Calculated properties

When the (1 1 2) surface of O20Th7Zr3 (space group #2) is calculated with DFT (r2SCAN), the surface formation energy is 1.1 J m-2.

When the (0001) surface of BiCuSe2 (space group P-3m1) is calculated with r2SCAN+rVV10, the surface formation energy is 0.1 J m-2.

We ran r2SCAN+rVV10 on the (1 1 1) surface of Ir2Os (space group #123) and found that its surface formation energy is 3.6 J m-2.

When the (1 0 0) surface of lanthanum sulfide chloride (space group #14) is calculated with r2SCAN+rVV10, the surface formation energy is 0.4 J m-2.

When the (01-15) surface of Al2Hf5N3 (space group #166) is calculated with DFT (r2SCAN), the surface formation energy is 1.8 J m-2.

We ran DFT (r2SCAN) on the (2 0 1) surface of calcium orthovanadate (space group #12) and found that its surface formation energy is 0.7 J m-2.

When the (10-11) surface of RhPd3Bi8 (space group R-3) is calculated with r2SCAN+rVV10 (remark: perhaps lowered by a distortion), the surface formation energy is 0.8 J m-2.

We ran DFT (r2SCAN) on the (1 1 -2) surface of Al9Co3Sc2 (space group #15) (no spin) and found that its surface formation energy is 2.0 J m-2.

We ran DFT (r2SCAN) on the (1 2 0) surface of Al2Mg2N4Sr (space group #83) (another cut) (remark: may be polar) and found that its surface formation energy is 1.6 J m-2.

We ran DFT (r2SCAN) on the (0 1 0) surface of CuGe2P3 (space group #9) and found that its surface formation energy is 0.9 J m-2.

When the (0 0 1) surface of Ga2TaZn (space group #119) is calculated with DFT (r2SCAN), the surface formation energy is 1.7 J m-2.

When the (0 1 1) surface of Bi12IrO28ReTa2 (space group #1) is calculated with DFT (r2SCAN), the surface formation energy is 0.5 J m-2.

We ran DFT (r2SCAN) on the (1 1 0) surface of AsFe2Ge (space group #14) and found that its surface formation energy is 1.3 J m-2.

We ran DFT (r2SCAN) on the (2 0 -1) surface of Na2O2Se2Zn3 (space group #15) and found that its surface formation energy is 0.4 J m-2.

We ran DFT (r2SCAN) on the (1 2 0) surface of B2NiRhW2 (space group #31) (no spin) and found that its surface formation energy is 2.7 J m-2.

We ran DFT (r2SCAN) on the (1 0 1) surface of Cu2GeSSe2 (space group #44) and found that its surface formation energy is 0.3 J m-2.